r2SCAN meta-GGA predicts that ZnAlAsS (Pmn21) has an elastic shear modulus of 40 GPa and a Young's modulus (Y) of 101 GPa.
r2SCAN meta-GGA predicts that Nb5C4N (I4/m) has an elastic shear modulus of 199 GPa and a Young's modulus (Y) of 490 GPa.
r2SCAN+rVV10 predicts that SrAl2Te4 (I422) has an elastic shear modulus of 18 GPa and a Young's modulus (Y) of 45 GPa.
r2SCAN meta-GGA predicts that Rh2In3Sb (Pn-3m) has an elastic shear modulus of 38 GPa and a Young's modulus (Y) of 101 GPa.
r2SCAN meta-GGA predicts that ThPI (R-3m) has an elastic shear modulus of 8 GPa and a Young's modulus (Y) of 21 GPa.
r2SCAN+rVV10 gives TiSe3 (titanium triselenide) (P21/m) an elastic shear modulus of 23 GPa and a Young's modulus (Y) of 57 GPa.
r2SCAN meta-GGA gives AuInSn (F-43m) an elastic shear modulus of 18 GPa and a Young's modulus (Y) of 49 GPa.
r2SCAN meta-GGA predicts that Ga18Al17Ge2As35 (P1) has an elastic shear modulus of 46 GPa and a Young's modulus (Y) of 115 GPa.